First-principles data

A substitutional vanadium impurity at the Pt site (site 1 of 3) in a sheet of ordered PtS₀.₂₅Se₁.₇₅ (1 out of 8) was studied in PBE, where its net spin magnetization integrated over the cell equals 1 Bohr magnetons and its largest atomic spin magnetic moment equals 0.956 Bohr magnetons. Within PBEsol, Sb substituting for Ge (site 1 of 2) in GeSi2N4 in Pm (1 in 4) is found to have a net spin magnetization integrated over the cell of 0.999 Bohr magnetons and a largest atomic spin magnetic moment of 0.190 Bohr magnetons. A substitutional P impurity at the S site (next to 3 Zr) in hexagonal ZrVS₄ in P-6m2, hexagonal (1-in-16 doping, with +1% equibiaxial strain parallel to (0001)) was studied in HSE06, where its net spin magnetization integrated over the cell equals 4.876 Bohr magnetons and its largest atomic spin magnetic moment equals 1.213 Bohr magnetons. Within PBE, a substitutional Te impurity at the I site in B1 NaI (with 12.5% tellurium) is found to have a net spin magnetization integrated over the cell of 1 Bohr magnetons and a largest atomic spin magnetic moment of 0.318 Bohr magnetons. Within WC, a neutral missing In atom in rhombohedral YInO₃ in R32, rhombohedral (calculated in a cell of 30 atoms) is found to have a net spin magnetization integrated over the cell of 3 Bohr magnetons and a largest atomic spin magnetic moment of 0.323 Bohr magnetons. A substitutional P impurity at the Se site (site 5 of 6) in monoclinic Mg₃Cd₂ZnSe₆ in Cm, monoclinic (with 8.33% phosphorus) was studied in PBEsol (remark: doubtful), where its net spin magnetization integrated over the cell equals 0.333 Bohr magnetons and its largest atomic spin magnetic moment equals 0.101 Bohr magnetons. A neutral missing Te atom (next to 3 Bi) in rhombohedral MnBi₂Te₄ in R-3m, rhombohedral (calculated in a cell of 28 atoms) was studied in LAK, where its net spin magnetization integrated over the cell equals 20 Bohr magnetons and its largest atomic spin magnetic moment equals 4.352 Bohr magnetons. Within PW91, P substituting for C in SiC in I-4m2 (under +1% of biaxial strain in the (001) plane, 1 in 16) (remark: doubtful) is found to have a net spin magnetization integrated over the cell of 0.337 Bohr magnetons and a largest atomic spin magnetic moment of 0.005 Bohr magnetons. A substitutional Y impurity at the Hf site in cubic Hf₃GeO₈ in P-43m, cubic (1 out of 6) was studied in PBE (remark: doubtful), where its net spin magnetization integrated over the cell equals 1 Bohr magnetons. Within r2SCAN, a neutral missing Sc atom in hexagonal ScAgO₂ in P6₃/mmc, hexagonal (calculated in a cell of 32 atoms) is found to have a net spin magnetization integrated over the cell of 3 Bohr magnetons and a largest atomic spin magnetic moment of 0.358 Bohr magnetons. A substitutional P impurity at the Se site (site 5 of 5) in trigonal ordered MoS₀.₇₅Se₁.₂₅ in P3m1, trigonal (with 20% phosphorus) was studied in r2SCAN (remark: doubtful), where its net spin magnetization integrated over the cell equals 0.386 Bohr magnetons and its largest atomic spin magnetic moment equals 0.196 Bohr magnetons. N substituting for O (next to 2 Al and 1 Si) in Ga2Al2SiO8 in Cm (12.5% N) was studied in mBJ, where its net spin magnetization integrated over the cell equals 1 Bohr magnetons and its largest atomic spin magnetic moment equals 0.598 Bohr magnetons. Within r2SCAN, a neutral missing Mg atom (site 1 of 2) in rhombohedral ordered Mg₀.₆Zn₀.₄O in R-3m, rhombohedral (calculated in a cell of 40 atoms) (remark: doubtful) is found to have a net spin magnetization integrated over the cell of 2 Bohr magnetons. Within LDA, a neutral N vacancy in Ca2NI in R-3m (28-atom cell) (remark: doubtful) is found to have a net spin magnetization integrated over the cell of 0.000 Bohr magnetons and a largest atomic spin magnetic moment of 0.000 Bohr magnetons. A substitutional As impurity at the Se site in trigonal Mg₆S₅Se in P3m1, trigonal (1 out of 4) was studied in PBE (remark: doubtful: the moment doesn't fit the electron count, so bands are partly filled on this k-mesh), where its net spin magnetization integrated over the cell equals 0.778 Bohr magnetons and its largest atomic spin magnetic moment equals 0.440 Bohr magnetons. Within r2SCAN+rVV10, a neutral N vacancy (site 5 of 5) in Al2B3N5 in Cm (30-atom cell) is found to have a net spin magnetization integrated over the cell of 1 Bohr magnetons and a largest atomic spin magnetic moment of 0.141 Bohr magnetons. A substitutional Ag impurity at the Si site in hexagonal SiO₂ in P6₃22, hexagonal (1 out of 12) was studied in r2SCAN, where its net spin magnetization integrated over the cell equals 3 Bohr magnetons. Within HSE06, Bi substituting for Se (site 3 of 5) in W4Se5Te3 in P3m1 (1 in 15) (remark: doubtful) is found to have a net spin magnetization integrated over the cell of 0.500 Bohr magnetons and a largest atomic spin magnetic moment of 0.144 Bohr magnetons. Within mBJ, a substitutional B impurity at the C site in monoclinic AuAlC₂N₄ in C2/m, monoclinic (with 16.7% boron) (remark: doubtful) is found to have a net spin magnetization integrated over the cell of 0.037 Bohr magnetons and a largest atomic spin magnetic moment of 0.008 Bohr magnetons. Within PBE, a neutral missing Sc atom (site 1 of 2) in monoclinic Sc₄In₃N₇ in C2/m, monoclinic (calculated in a cell of 42 atoms) (remark: doubtful) is found to have a net spin magnetization integrated over the cell of 1.003 Bohr magnetons. Ta substituting for Ge in GeSiO4 in Cmmm (1 in 4) was studied in AM05, where its net spin magnetization integrated over the cell equals 0.969 Bohr magnetons and its largest atomic spin magnetic moment equals 0.632 Bohr magnetons. A neutral O vacancy (3-fold site) in CuFeMn2O6 in R3 (40-atom cell) was studied in r2SCAN, where its net spin magnetization integrated over the cell equals 6 Bohr magnetons and its largest atomic spin magnetic moment equals 3.664 Bohr magnetons. A substitutional Sn impurity at the Mo site (site 2 of 4) in trigonal ordered MoS₀.₂₅Te₁.₇₅ in P3m1, trigonal (1 out of 12) was studied in LDA, where its net spin magnetization integrated over the cell equals 0.000 Bohr magnetons and its largest atomic spin magnetic moment equals 0.000 Bohr magnetons. Within PBE+D3(BJ), a substitutional Bi impurity at the Se site (site 3 of 4) in trigonal ordered In₀.₂₅Ga₀.₇₅Se in P3m1, trigonal (1 out of 16) (remark: doubtful: the moment doesn't fit the electron count, so bands are partly filled on this k-mesh) is found to have a net spin magnetization integrated over the cell of 0.777 Bohr magnetons and a largest atomic spin magnetic moment of 0.077 Bohr magnetons.